First-principles data

| crystal | symmetry | case | theory | remark | energy of substitution [eV] |
|---|---|---|---|---|---|
| NaGaGeS₄ | I4̄ | silicon dopant on a germanium site (SiGe), 1 in 4 | SevenNet-0 (machine-learned potential) | - | -0.99 |
| rhombohedral germanium telluride | - | titanium dopant on a germanium site (TiGe), 1 in 16 | HSE06 | doubtful: it includes the strain energy of another functional's geometry | -1.25 |
| Ir4NiCuGa2 | P4/mmm | Fe substituting for Ni, 1 in 4 | PET-OMat-S (machine-learned potential) | - | -0.39 |
| Ga6AlSb7 | Imm2 | In substituting for Ga (site 2 of 3), 1 in 12 | HSE06 | - | 0.15 |